At the r²SCAN+rVV10 level, the etch step (*N)2SiF2 + H2S(g) → (*N)SiF2(SH) + *NH (H2S breaking the Si-N back bond; once the site has reacted with 1 HF; the site also has a dative bond to *NH2) on β-Si3N4(0001) with 6.0 NH2 and 6.0 NH per nm² (1.50 nm² cell) shows a Si-S distance at the transition state (a bond that the reaction forms) of 2.34 Å, a N-H distance at the transition state (a bond that the reaction forms) of 1.55 Å, a S-H distance at the transition state (a bond that the reaction breaks) of 1.60 Å, a Si-N distance at the transition state (a bond that the reaction breaks) of 2.41 Å and a lower bound on the transition state's imaginary frequency of 1122 cm-1.